Calculated properties

the reaction SiH4* → SiH3* + H* on Co/Si-terminated CoSi(100) precovered with 2.6 acac per nm² (1.56 nm² cell, acac: acetylacetonate) was studied in optB88-vdW//rev-vdW-DF2 (remark: not checked against measurements), where its reaction energy (each species adsorbed separately) equals 0.51 eV.

Within r²SCAN+rVV10//rev-vdW-DF2, the dissociation step *SiH$_2$(CH$_3$)$_2$ → *SiH$_2$CH$_3$ + *CH$_3$ on the (111) facet of Ni (remark: not checked against measurements) is found to have a reaction energy (each species adsorbed separately) of -1.70 eV.

Within r²SCAN on r²SCAN+rVV10 geometries, the reaction Si-Si + NH3 → Si-NH2 + H-Si of one molecule with one Si-Si bond in glassy SiO_x at x = 1.75 (Si$_{40}$O$_{70}$ structural model) (at one 2.3 Å bond picked for a low product, with the attacked Si bonded to 3 O and 1 Si, and the leaving Si to 3 O and 1 Si at angles of 110°, 110° and 111° to the bond) (remark: the same calculation in r2SCAN+rVV10 missed its lab check on reaction energies; the glass is a bond-switching model) is found to have a reaction energy (from the free gas and the empty glass, negative if favourable) of -0.71 eV.

the reaction cyclo[CCHCH(O)CHCH]* → cyclo[CCCHCH(O)CH]* + H* on Ir(100) was studied in RPBE//rev-vdW-DF2 (remark: not checked against measurements), where its reaction energy (each species adsorbed separately) equals -0.04 eV.

The reaction O-H* + O-GaEt2* → (O)2GaEt* + C2H6 (later ligand exchange; following O-H* + GaEt3 → O-GaEt2* + C2H6; the grafted Ga is bonded to two O of the surface) on amorphous InGaZnO$_4$ with 6.9 OH groups per square nanometer (1.16 nm² cell) was studied in r²SCAN+rVV10 (remark: not checked against measurements; one patch of a glass that a learned potential made), where its reaction energy (to the separated products) equals 0.01 eV and its reaction energy (to the adsorbed products, before desorption) equals 0.88 eV.

N$_2$H$_4$* dissociation to 2 NH$_2$* on Ru(0001) pre-covered with 5.9 Cl atoms/nm² (1.02 nm² cell) was studied in RPBE//rev-vdW-DF2 (remark: not checked against measurements), where its reaction energy (each species adsorbed separately) equals -1.02 eV.

Within r²SCAN+rVV10, the etch step *Al + *NH2 + HI(g) → *Al-I + NH3(g) (HI turning NH2 into NH3) on AlN(10-10), with one NH2 on each top Al and one H on each top N (0.93 nm² cell) (remark: not checked against measurements) is found to have a reaction energy (from the separated reactants to the separated products) of -0.62 eV and a reaction energy (from the separated reactants to the separated products, at the best site found) of -0.70 eV.

the reaction CH2CCHC(CH2)O* → CH2CCHCCH2* + O* on Al/Cu-terminated η2-CuAl(001) (axes b < c < a) was studied in optB88-vdW//rev-vdW-DF2 (remark: not checked against measurements), where its reaction energy (each species adsorbed separately) equals -0.45 eV.

The ligand transfer F* + HCl → Cl* + HF, which hands Cl to the added Ga atom (originally bonded to 6 F) on GaF$_3$(01$\bar{1}$2) with an extra GaF$_3$ formula unit (2.01 nm² cell) was studied in ωB97M-V//r²SCAN+rVV10 (remark: not checked against measurements; a surface atom is also pulled from its site; the product has a lower form), where its reaction energy (from the separated reactants to the separated products) equals 0.04 eV and its desorption energy of the gaseous product equals 1.32 eV.

The etch step H(g) → H (on the site's neighbour Si), with none of the surface's bonds parted (the first reaction of H• near the Ge-Si back bond of (*Ge)(*Si)GeH2; once the site has reacted with 1 H2) on Si$_{0.5}$Ge$_{0.5}$(100)-(2×1):H (one H per dimer atom) (near the site: one Si that starts bonded to Si at 2.35, Si at 2.37, Si at 2.38 and Ge at 2.39 Å, 1.22 nm² cell) was studied in rev-vdW-DF2//r²SCAN+rVV10 (remark: not checked against measurements; one random arrangement of the alloy), where its reaction energy (from the separated reactants to the product) equals -0.89 eV.

the TiCl$_4$ + SiH$_3$ → TiCl$_3$ + SiH$_3$Cl reaction with all species adsorbed on Si/Ti-terminated Ti$_5$Si$_3$(0001) was studied in r²SCAN+rVV10//rev-vdW-DF2 (remark: this method puts whole depositions too far uphill; run without spin, with rev-vdW-DF2's change with spin added; the program warned about an electronic state), where its reaction energy (each species adsorbed separately) equals -0.81 eV.

Within optB88-vdW//rev-vdW-DF2, AlH(CH$_3$)$_2$(ad) → Al(CH$_3$)$_2$(ad) + H(ad) on Al/Rh-terminated RhAl(110) precovered with CH$_3$ at 7.9 × 10¹⁴ cm⁻² (1.01 nm² cell) (remark: this method puts whole depositions too far uphill) is found to have a reaction energy (each species adsorbed separately) of -0.07 eV.

Within r²SCAN+rVV10//rev-vdW-DF2, the reaction SiH$_3$CH$_3$* → SiH$_2$CH$_3$* + H* on Si-terminated PtSi(011) (axes b < a < c) precovered with 5.1 F per nm² (1.58 nm² cell) (remark: not checked against measurements; it may split as it lands) is found to have a reaction energy (each species adsorbed separately) of -0.04 eV.

Within r²SCAN+rVV10//rev-vdW-DF2, the dissociation step *CHCHCCHCHCHC → *CCHCHCHC + *C$_2$H$_2$ on the (100) facet of Rh (remark: not checked against measurements) is found to have a reaction energy (each species adsorbed separately) of -0.28 eV.

The etch step (*N)SiF3 + Cl2(g) → *NCl + SiClF3(g) (Cl2 breaking the last Si-N back bond; once the site has reacted with 2 HF; the site also has a dative bond) on NH$_2$/NH-terminated β-Si$_3$N$_4$(0001) (6.0 NH$_2$/nm², 6.0 NH/nm²) (1.50 nm² cell) was studied in HSE06-D3(BJ)//r²SCAN+rVV10 with a ωB97M-V cluster correction (remark: not checked against measurements; other bonds change too; the reference surface relaxed to a lower form), where its reaction energy (from the separated reactants to the separated products) equals 0.08 eV.

Within rev-vdW-DF2, the elementary step COOH* + * → CO$_2$* + H* on Ni$_2$Al$_3$(10$\bar{1}$1) with Al termination (remark: not checked against measurements) is found to have a reaction energy (each species adsorbed separately) of -0.83 eV.

Within r²SCAN+rVV10, the reaction La-O + NH3 → La-NH2 + H-O of one molecule with one La-O bond in amorphous La2Hf2O7 (at one 2.55 Å bond picked as typical, with the attacked La bonded to 8 O, and the leaving O to 1 Hf and 3 La at angles of 101°, 111° and 115° to the bond) (remark: this method missed its lab check on reaction energies; a learned potential made the glass; other bonds change too; the search is unsure in glasses with a metal; the attacked bond doesn't fully break; includes a lasting rearrangement of the glass) is found to have a reaction energy (from the free gas and the empty glass, negative if favourable) of 1.21 eV.

Within optB88-vdW//rev-vdW-DF2, *COH → *CO + *H on the Al/Ru-terminated RuAl(110) facet (remark: not checked against measurements) is found to have a reaction energy (each species adsorbed separately) of -1.13 eV.

the dissociation of adsorbed SiH$_4$ into adsorbed SiH$_3$ and H on the Nb-covered, Si-terminated NbSi$_2$(10$\bar{1}$2) surface (16.9 Nb nm⁻²) (1.53 nm² cell) was studied in optB88-vdW//rev-vdW-DF2 (remark: not checked against measurements; the surface itself rearranges; the layer rearranges into a lower form than its reference; an adsorbed state may be short-lived; it may split as it lands; the layer is metastable), where its reaction energy (each species adsorbed separately) equals -0.71 eV.

Within r²SCAN+rVV10, the ligand transfer F* + B(NMe2)3 → NMe2* + BF(NMe2)2, which hands NMe2 to a top Zn atom (originally bonded to 4 F and 1 O) on fluorinated wurtzite ZnO(10-10), with 11.9 F per nm² (1.34 nm² cell) (remark: not checked against measurements; the surface is metastable, as it has a lower form) is found to have a reaction energy (from the separated reactants to the separated products, in the surface's lowest form found) of -0.77 eV.

Within r²SCAN+rVV10//rev-vdW-DF2, SiHCl$_3$* scission to SiHCl$_2$* + Cl* on Si-terminated ZrSi$_2$ (021) (axis convention c < a < b) (remark: not checked against measurements) is found to have a reaction energy (each species adsorbed separately) of -1.70 eV.

the reaction Zr(CH3)F3* + H* → ZrF3* + CH4* on Al-terminated D023-ZrAl3(110) was studied in rev-vdW-DF2 (remark: this method puts whole depositions too far uphill), where its reaction energy (each species adsorbed separately) equals 0.47 eV.

The reaction O-MoCl4* + H2O2 → O-MoCl3(OOH)* + HCl (co-reactant's ligand exchange; following O-H* + MoCl5 → O-MoCl4* + HCl; the grafted Mo is bonded to one O of the surface) on hydroxylated (101) surface of α-cristobalite SiO$_2$, 4.9 OH nm⁻², all single silanols (1.63 nm² cell) was studied in HSE06-D3(BJ)//r²SCAN+rVV10 (remark: not checked against measurements; other bonds change too), where its reaction energy (from the separated reactants to the separated products) equals 0.17 eV, its reaction energy (from the separated reactants to the adsorbed products, before desorption) equals -0.25 eV and its desorption energy of the gaseous product equals 0.42 eV.

Within RPBE//rev-vdW-DF2, the reaction CH2CHCH2* → CH2CCH2* + H* on Pt(111) (remark: not checked against measurements) is found to have a reaction energy (each species adsorbed separately) of 0.32 eV.